| Compound | System | Theory | Remark | Result |
|---|---|---|---|---|
| β-silicon carbide | Cu-for-Si substitution (Cu_Si), net spin 3 μB at charge 0 and 2 μB at charge -1 | DD-r2SCAN | the spin is unsure | ε(0/−1) − Ev 1.52 eV; Ec − ε(0/−1) 1.08 eV |
| the first transition state in the aqueous cleavage of the Si-N bond of Si(OH)2F-NHSiH3 (a cluster model of silicon nitride) by HF with H3PO4 | 3 further explicit waters, etchant at 1 mol/L, its parts already together, associative path; at this point: Si-O forms | ωB97M-V/SMD//B3LYP-D4 | - | WBI of the Si–N bond to the leaving group 0.56; IAO-derived charge of the silicon center 1.94 e; intrinsic atomic orbital (IAO) charge of the departing nitrogen -0.94 e; Wiberg bond index (WBI) for the incipient Si–O bond 0.16 |
| La- and W-codoped o-ZrO2 (Pca2₁), La at 12.5% and W at 6.25% of the cation sublattice | stress-free, one quasi-random Zr26La4W2O64 cell, single domain, axis 1 the long one and 3 along the polarization as counted from fluorite | LDA | not checked against measurements | stiffness tensor element c44 62 GPa; stiffness tensor element c55 62 GPa; stiffness tensor element c66 92 GPa |
| S migration along the hcp Ru (20-21)[1-210] symmetric tilt GB | - | PBEsol | the same calculation in r2SCAN missed its lab check | energy of substitutional S relative to the lowest-energy S configuration there 0.00 eV; energy difference between the substitutional S–vacancy pair on Ru sites and the most stable state of S there 0.86 eV; energy difference between the S interstitial or interstitialcy and the most stable state of S there 0.98 eV |
| an O vacancy with added N near the interface of Al2O3 on As-terminated In0.5Ga0.5As(001) | 1.0 Å into the amorphous Al2O3 from interface 1, the upper As-terminated (001) face of In0.5Ga0.5As against Al2O3 | HSE06 | one site in one model | net spin magnetic moment in charge state 0 1 μB; d(N–Al), shortest bond of the N atom, q = 0 1.802 angstrom; intrinsic atomic orbital (IAO) partial charge of N in charge state 0 -1.10 e; largest atomic Hirshfeld spin population, on As, charge state 0 0.37 μB |
| gaseous Al(SiMe3)Cl2 | name: dichloro(trimethylsilyl)aluminium | binary-encounter-Bethe (BEB) theory on Hartree-Fock orbitals with an ωB97M-V threshold | this method missed its lab check | maximum total electron ionization cross section σ_max 20.6 Å² |
| unmodified HfO2(001) in the monoclinic phase | ordered monolayer of the phosphonic acid C6H2F5O3P (R-PO(OH)2 → RPO3H* + H*, R = pentafluorophenyl, H* on a surface anion), 2.53 molecules per nm², 2 per cell | rev-vdW-DF2 | protons moved, so the layer isn't quite the equation's product; includes a rearrangement of the surface | mean number of adsorbate–substrate bonds 4 per molecule; average adsorbate–substrate bond length d(O–Hf) 2.26 angstrom |
| the aqueous cleavage of the Mo-N bond of MoO2(OH)-NHMoO2OH (a cluster model of the oxidised surface of a nitride of Mo) by HF with H3O⁺ | 3 further explicit waters, etchant at 1 mol/L, its parts already together, a path on which the metal first binds the new group | ωB97M-V/SMD//B3LYP-D4 | this method missed its lab check; includes the metal's uptake of water; the metal may hold too few waters; forms with a further bridge, which can be much lower, were left out | electronic energy of the reactant complex relative to the isolated reactants -102.1 kJ mol⁻¹; ΔE_elec of TS1 (Mo–F formation, H transfer) vs. separated reactants -68.3 kJ mol⁻¹; electronic energy of the intermediate (bond intact, new non-water ligand on the metal) relative to separated reactants -144.2 kJ mol⁻¹; ΔE(TS2, Mo–N cleavage) relative to separated reactants -104.6 kJ mol⁻¹; ΔE_elec of the product complex vs. separated reactants -199.3 kJ mol⁻¹ |